Task: estimate the DFT (PBEsol) result for Mo6AgS8 Chevrel phase (at the r2SCAN equilibrium geometry).
Answer: vF (Fermi-surface average) 2.13 ×10⁵ m/s

Q: What does HSE06 hybrid DFT give for a vacant O site (VO) in zircon-type HfSiO4 (charge -1, spin 1/2, about Cs symmetry, nucleus: O with 1 Si at 1.69 Å and 2 Hf at 2.09 to 2.23 Å, 3.94 Å from the atom with the most spin, mean of 2 alike) (remark: this charge is never the stable one)?
A: The a_iso(¹⁷O) is -11.3 MHz, the ¹⁷O axial hyperfine parameter b with A∥ = a + 2b is -1.54 MHz, the Voronoi spin population of the atom is 0.011 electrons, the site-projected net spin of s character (PAW sphere) is 0.001 electrons and the p contribution to the site's PAW-sphere spin magnetisation is 0.005 electrons.

Q: What does LAK on r2SCAN geometries give for a Ga atom (bonded to 4 O; 3.57 Å from the defect) at an O vacancy (charge +2; the missing O was bonded to 2 In and 1 Zn; nearest metals Zn at 2.8 Å, In at 2.9 Å, Zn at 3.2 Å, In at 3.3 Å and Ga at 3.6 Å) in InGaZnO4 in a low-density amorphous state at 5.53 g/cm³ (remark: such values missed their lab check; a learned potential made the glass)?
A: The ⁷¹Ga quadrupolar coupling constant C_Q is -9.0 MHz.

Q: What does transition-state theory on HSE06-D3(BJ)//r2SCAN+rVV10 give for the reaction O-H* + RuO4 → O-RuO3(OH)* on dried a-SiO2 with strained, exposed Si sites and 1.4 free OH/nm² (supercell area 1.45 nm², p_gas = 10 Pa) (remark: r2SCAN+rVV10 missed its lab check on sticking probabilities; its electronic state is in doubt; one patch of a glass that a learned potential made; the product can fall back, so it assumes a further step that takes 1 s; the slab has a lower form; with estimated vibrations)?
A: The common logarithm of the net per-site reaction rate in s⁻¹ at 150 °C, competition from other reactions ignored is -20.1, the common logarithm of the net per-site reaction rate in s⁻¹ at 250 °C, competition from other reactions ignored is -18.8, the common logarithm of the net per-site reaction rate in s⁻¹ at 350 °C, competition from other reactions ignored is -17.8 and the common logarithm of the net per-site reaction rate in s⁻¹ at 450 °C, competition from other reactions ignored is -17.1.

Task: estimate the r2SCAN+rVV10 result for a shorted capacitor of wurtzite Al0.67Sc0.33N (0001) between Ta-ended TaN(111) electrodes (8 cation planes thick, ordered alloy with zigzag chains of the rarer cation, rock-salt TaN strained to fit the film, abrupt single-domain model) (remark: the same calculation in HSE06 missed its lab check; the electrode is strained by up to 5.4%; a band edge is near the Fermi level in r2SCAN+rVV10, so carriers may spill into the film).
Answer: conduction-band offset from the electrode Fermi level (P away from the interface) 0.80 eV, Schottky barrier for electrons ΦBn (P toward the contact) 0.07 eV, hole injection barrier at the electrode from which the polarization points away 2.27 eV and hole barrier height for polarization directed toward the interface 3.00 eV

Q: What does HSE06 on r2SCAN geometries give for an H atom (neighbours In at 1.84 Å (which has 4 O), In at 1.91 Å (5 O); nearest O at 2.52 and 2.77 Å) at an O vacancy holding one H (charge 0; as H on metal; the missing O was bonded to 2 In, 1 Ga and 1 Zn; nearest metals In at 2.0 Å, In at 2.0 Å, In at 2.6 Å, In at 3.3 Å and Ga at 3.5 Å) in amorphous multicomponent oxide with In, Ga and Zn cations in a mole ratio of 5:1:3 (remark: not checked against measurements; a learned potential made the glass; the structure isn't a minimum in HSE06; it may ionize in a larger cell; this form is never the stable one in HSE06)?
A: The ¹H Fermi contact hyperfine coupling is 24.2 MHz, the A_min(¹H) (hyperfine principal value of smallest magnitude) is 22.6 MHz, the principal hyperfine parameter Aii of ¹H (second largest in magnitude) is 22.9 MHz and the largest-magnitude eigenvalue of the ¹H hyperfine matrix is 27.2 MHz.

Q: What does HSE06 hybrid DFT give for the Si self-interstitial (Si_i) in diamond cubic Si [Fd-3m] (charge +1, spin 1/2, about C3v symmetry, nucleus: Si with 4 Si at 2.35 to 2.37 Å, 4.49 Å from the atom with the most spin, mean of 3 alike) (remark: this charge is never the stable one)?
A: The Voronoi spin population of the atom is 0.026 electrons, the site-projected net spin of s character (PAW sphere) is 0.007 electrons and the p contribution to the site's PAW-sphere spin magnetisation is 0.008 electrons.

Task: estimate the harmonic transition-state theory on RPBE//rev-vdW-DF2 result for the reaction CHCHO* → HCO* + CH* on Mo(110).
Answer: 200 °C forward rate constant, log10(k/s⁻¹) 6.1, 300 °C forward rate constant, log10(k/s⁻¹) 7.3, 400 °C forward rate constant, log10(k/s⁻¹) 8.1 and log10 of the site-normalized backward rate constant in s⁻¹ at unit coverages, 300 °C 1.6

Q: What does ωB97M-V/SMD//B3LYP-D4 give for the aqueous cleavage of the Si-N bond of Si(NH2)2(OH)-NHSiH3 (a cluster model of silicon nitride) by H2F3⁻ (3 further explicit waters, etchant at 1 mol/L, associative path) (remark: this method missed its lab check)?
A: The ΔG(separated reactants → reactant complex) at 25 °C is -2.7 kJ/mol, the relative Gibbs energy of TS1 (Si-F formation, 25 °C, separated reactants taken as zero) is 11.1 kJ/mol, the free energy of intermediate 1 (adduct) at 25 °C with respect to the separated reactants is -48.6 kJ/mol, the ΔG(TS2, 2 H transfers) vs. separated reactants at 25 °C is -25.3 kJ/mol, the Gibbs free energy of the second intermediate (adduct) relative to the separated reactants at 25 °C is -50.9 kJ/mol and the TS3 free energy referenced to the free reactants (Si-F bond making, 25 °C) is -12.9 kJ/mol.

Q: What does r2SCAN meta-GGA give for an O vacancy with added 2 F near the interface of SiO2 on Si(001) (model 2) (at a depth of 0.2 Å in amorphous SiO2 from interface 1) (remark: one site in one model; shallow levels aren't counted)?
A: The stable charge state throughout the Si band gap is 0.00 e.

Q: What does RPBE ΔSCF on r2SCAN+rVV10 geometries give for an O atom (bonded to H and C) of gaseous butanol (BuOH) (isolated molecule)?
A: The O 1s CEBE (vs. vacuum, calibrated to one measured line) is 538.60 eV and the O 1s CLS relative to O coordinated to 2 H in an isolated H2O molecule is -1.30 eV.

Q: What does r2SCAN meta-GGA give for a neutral vacant N site (VN) in tetragonal Ti2N [P42/mnm] (μ_N taken from the elemental phase) (remark: not checked against measurements)?
A: The formation enthalpy is 4.51 eV.